Simulation summary

PBEsol gives R-niobium pentoxide (space group #12) a calculated band gap of 2.1 eV. Experimentally, Nb2O5 (amorphous) has a band gap of 3.4 eV.
r2SCAN predicts that tetragonal zinc orthotitanate (remark: doubtful) has a hole mass (harmonic mean over directions) of 1.658 m_e.
optPBE-vdW gives ordered Sn0.5Ge0.5O2 (space group #82) an onset of strong absorption (10 per μm) of 3.648 eV, a reflectance at 589 nm of 7.908 %, a refractive index at 589 nm of 1.782, an extinction coefficient at 589 nm of 0.000, a refractive index at 193 nm of 1.594 and an extinction coefficient at 193 nm of 0.105.
PBEsol predicts that monoclinic AlNbO4 (space group C2/m) (+1.6% uniaxial strain along [010]) has a volume of 12 Å³ per atom.